Calculated properties

When the (101) surface of tetragonal Ga₃Nb₄V [I4/mcm] (4.4 Å thick layer) is calculated with DFT-HSE06 (remark: doubtful: it includes the strain energy of another functional's geometry), the surface energy is 2.2 J/m2. When the (100) surface of monoclinic AlNi₅Pt₆ [C2/m] (6.5 Å thick layer) is calculated with HSE12 (remark: doubtful: it includes the strain energy of another functional's geometry), the surface energy is 1.5 J/m2. We ran r2SCAN+SOC on the (11-20) surface of rhombohedral Ba₂CuPtZn₆ [R-3m] (9.9 Å thick layer) (remark: doubtful: it includes the strain energy of another functional's geometry) and found that its surface energy is 0.9 J/m2. We ran HISS on the (010) surface of monoclinic Cd₃Mg₂S₂Se₃ [Cm] (4.2 Å thick layer) (remark: doubtful: it includes the strain energy of another functional's geometry) and found that its surface energy is 0.4 J/m2. When the (100) surface of Pb5Se2Te3 [I4/mmm] (4.5 Å film) is calculated with DFT-PBEsol, the surface energy is 0.3 J/m2. When the (11-20) surface of CsCrTe2 [R-3m] (4.1 Å film) is calculated with PBEsol+SOC (remark: doubtful: it includes the strain energy of another functional's geometry), the surface energy is 0.3 J/m2. We ran DFT-HSE06 on the (110) surface of ZrPd5In4 [P4/mmm] (7.1 Å film) (remark: doubtful: it includes the strain energy of another functional's geometry) and found that its surface energy is 1.0 J/m2. When the (001) surface of CoPS [P21/c] (13.3 Å film) is calculated with DFT-PBEsol, the surface energy is 1.2 J/m2. When the (11-20) surface of rhombohedral HfN₂Sc [R-3m] (9.5 Å thick layer) is calculated with r2SCAN+SOC (remark: doubtful: it includes the strain energy of another functional's geometry), the surface energy is 3.1 J/m2. We ran TM on the (110) surface of monoclinic Ga₂O₇Si₂ [C2/m] (14.5 Å thick layer) (remark: doubtful: it includes the strain energy of another functional's geometry) and found that its surface energy is 0.8 J/m2. We ran DFT-PBEsol on the (110) surface of tetragonal AlCo₅Ga₄ [P4/mmm] (6.0 Å thick layer) and found that its surface energy is 1.9 J/m2. We ran DFT-r2SCAN on the (001) surface of monoclinic F₈Ni₂Pt [C2/m] (4.2 Å thick layer) (remark: not the ground state) and found that its surface energy is 0.3 J/m2. When the (001) surface of monoclinic CdFrI₃ [C2/m] (12.2 Å thick layer) is calculated with mBEEF (remark: doubtful: it includes the strain energy of another functional's geometry), the surface energy is 0.1 J/m2. We ran DFT (LDA) on the (11-20) surface of Rh3Cu [R-3m] (6.7 Å film) (remark: doubtful: it includes the strain energy of another functional's geometry) and found that its surface energy is 3.0 J/m2. We ran DFT-PBEsol on the (001) surface of Li2O [Pnma] (11.7 Å film) and found that its surface energy is 0.7 J/m2. When the (10-11) surface of Sn2Se3 [R-3c] (5.8 Å film) is calculated with DFT-PBEsol, the surface energy is 0.3 J/m2. When the (100) surface of Ruddlesden-Popper Ba₂O₄Zr [I4/mmm] (8.3 Å thick layer) is calculated with WC (remark: doubtful: it includes the strain energy of another functional's geometry), the surface energy is 1.0 J/m2. When the (010) surface of orthorhombic Mo₃Nb₂Ta [Cmmm] (4.6 Å thick layer) is calculated with HISS+SOC (remark: doubtful: it includes the strain energy of another functional's geometry), the surface energy is 3.0 J/m2. When the (11-20) surface of NbAu2 [P6/mmm] (11.6 Å film) is calculated with HISS (remark: doubtful: it includes the strain energy of another functional's geometry), the surface energy is 2.1 J/m2. When the (101) surface of Sc5Si3 [I4/mcm] (4.8 Å film) is calculated with r2SCAN+rVV10, the surface energy is 1.5 J/m2. When the (010) surface of monoclinic In₅Pd₆Zn [C2/m] (13.7 Å thick layer) is calculated with r2SCAN+SOC (remark: doubtful: it includes the strain energy of another functional's geometry), the surface energy is 0.9 J/m2. We ran DFT-r2SCAN on the (110) surface of TiTa4Nb5 [P4/mmm] (9.3 Å film) and found that its surface energy is 2.3 J/m2. We ran PBEsol+SOC on the (100) surface of tetragonal FeLaRuSi₂ [I-4m2] (4.1 Å thick layer) and found that its surface energy is 2.0 J/m2. We ran DFT-PBEsol on the (100) surface of orthorhombic B₄Zr₃ [Immm] (8.0 Å thick layer) and found that its surface energy is 3.1 J/m2.